| Compound | Space group | Functional | net magnetic moment μ [μB per atom] |
|---|---|---|---|
| VOs3B4 | P-6m2, hexagonal | r²SCAN | 0.00 |
| Ni3GaTe2 | R3m, rhombohedral | r2SCAN+rVV10 | 0.00 |
| YTa2NbO6 | Cmcm, orthorhombic | r²SCAN | 0.00 |
| AgBTe2 | I-42d | HSE06+D3 | 0.00 |
| Sn2SbTe | P4/mmm, tetragonal | rev-vdW-DF2 | 0.00 |
| Pd5Si3 | Pbam, orthorhombic | r²SCAN | 0.00 |
| Sn3Ge | I-42d | r²SCAN | 0.00 |
| KMgHF2 | Pmma, orthorhombic | r2SCAN+rVV10 | 0.00 |
| Sc7Ti4N12 | P1, triclinic | r²SCAN | 0.00 |
| Sc4ZrAu5 | P4/m, tetragonal | r²SCAN | 0.00 |
| Tl2Si2O5 | Pbcn, orthorhombic | HSEsol | 0.00 |
| PtSnS | P2_13, cubic | r²SCAN | 0.00 |